When intermetallic CaCu4Zn2 [I4/mmm, tetragonal] (keeping the CaAg4Zn2 lattice) is calculated with HISS, the density of states within about 0.2 eV of the Fermi energy is 0.286 states/eV per atom.
When PbBi2SnO6 (lead bismuth tin oxide) [R3, rhombohedral] is calculated with DFT (PBEsol), the static relative permittivity is 41.8.
When Mn3Mo [Immm] (-0.8% biaxial strain in the (001) plane) is calculated with WC, the density of states within about 0.2 eV of the Fermi energy is 1.298 states/eV per atom, the average band velocity magnitude at EF is 2.489 10⁵ m/s, the spin polarisation near the Fermi level is 49.17 % and the largest atomic spin magnetic moment is 1.567 Bohr magnetons.
We ran HISS+SOC on ordered InP0.5Sb0.5 [R3m, rhombohedral] and found that its calculated energy band gap is 0.00 eV.
When GaSiTe3 [C2/m, monoclinic] is calculated with rVV10 (remark: without LO-TO splitting), the highest optical phonon frequency at Γ is 438 cm^-1.
When CsKTa2O6 (cesium potassium tantalum oxide) [Fm-3m, cubic] is calculated with r2SCAN meta-GGA, the cell volume per atom is 13.4 Å^3/atom.
When PbCd2S3 (lead cadmium sulfide) [Imm2, orthorhombic] is calculated with DFT-LDA, the calculated min. direct gap is 1.846 eV.
When LaN2SeTa [P4mm, tetragonal] is calculated with HSE06 hybrid DFT, the calculated energy band gap is 1.33 eV.